DFT results

Ga(CH3) + H3Si–PH2 insertion reaction
functional: CCSD(T) (PySCF, jul-cc-pV(D+d)Z)
BE of the complex: 7.73 kJ/mol
reaction energy ΔE: -89.91 kJ/mol

AlCl + H3Si–NH2 insertion reaction
functional: r2SCAN (PySCF)
BE of the complex: 36.20 kJ/mol
barrier to insertion: 36.51 kJ/mol
reaction energy ΔE: -138.56 kJ/mol

oxidative addition of the H3Si–Cl bond to CF2
functional: ωB97M-V (PySCF)
BE of the complex: 6.12 kJ/mol
barrier to insertion: 49.26 kJ/mol
reaction energy ΔE: -85.17 kJ/mol

SnH(SiH3) + H3Sn–NH2 insertion reaction
functional: OrbMol (a learned potential, on PBE0 structures)
BE of the complex: 117.87 kJ/mol
barrier to insertion: -25.08 kJ/mol
reaction energy ΔE: -55.32 kJ/mol

SiH(NH2) + H3Si–NHSiH3 insertion reaction
functional: OrbMol (a learned potential, on PBE0 structures)
BE of the complex: 26.04 kJ/mol
barrier to insertion: 21.65 kJ/mol
reaction energy ΔE: -153.97 kJ/mol

Al(SiH3) + H3Si–OH insertion reaction
functional: ωB97M-V (PySCF)
BE of the complex: 49.02 kJ/mol
barrier to insertion: 2.73 kJ/mol
reaction energy ΔE: -164.13 kJ/mol

the insertion of SiF2 into H3Si-F
functional: HSE06 (PySCF)
BE of the complex: 9.46 kJ/mol
barrier to insertion: 46.92 kJ/mol
reaction energy ΔE: -164.08 kJ/mol

SiH2 + H3Si–NH2 insertion reaction
functional: OrbMol (a learned potential, on PBE0 structures)
BE of the complex: 93.59 kJ/mol
barrier to insertion: -47.72 kJ/mol
reaction energy ΔE: -210.39 kJ/mol

oxidative addition of the H3Si–F bond to SiH(OH)
functional: CCSD(T) at the basis limit
BE of the complex: 10.30 kJ/mol
barrier to insertion: 31.40 kJ/mol
reaction energy ΔE: -192.25 kJ/mol

SiBrI + H3Ge–NH2 insertion reaction
functional: MP2 (Psi4)
BE of the complex: 111.78 kJ/mol
barrier to insertion: -27.23 kJ/mol
reaction energy ΔE: -232.75 kJ/mol

the insertion of GeHCl into ClH2Si-Cl
functional: CCSD(T) at the basis limit
BE of the complex: 24.93 kJ/mol
barrier to insertion: 44.45 kJ/mol
reaction energy ΔE: -83.50 kJ/mol

oxidative addition of the H3Ge–F bond to SiF2
functional: OrbMol (a learned potential, on PBE0 structures)
BE of the complex: 31.04 kJ/mol
barrier to insertion: 12.41 kJ/mol
reaction energy ΔE: -218.80 kJ/mol

AlH + H3Ge–OH insertion reaction
functional: ωB97M-V (Psi4, def2-TZVPD)
BE of the complex: 57.90 kJ/mol
barrier to insertion: -29.22 kJ/mol
reaction energy ΔE: -248.87 kJ/mol

oxidative addition of the H3Sn–Cl bond to GeH(CH3)
functional: ωB97M-V (Psi4)
BE of the complex: 36.99 kJ/mol
reaction energy ΔE: -166.02 kJ/mol